Calculated properties

Compound	System	Functional	Remark	Number of electrons donated to the metal gate by the defect, Bader partitioning	Atoms-in-molecules (AIM) net charge on the silicon atom [e]
Si_Hf substitution in the TaN(001)/amorphous HfO2/TaN(001) sandwich containing 4.8 extra O per nm²	site coordinated to 1 N and 6 O, 3.0 Å from the electrode's surface plane at interface 1, 8.0×10¹³ cm⁻²	HSE06 hybrid DFT	one site in one model	-0.06	3.29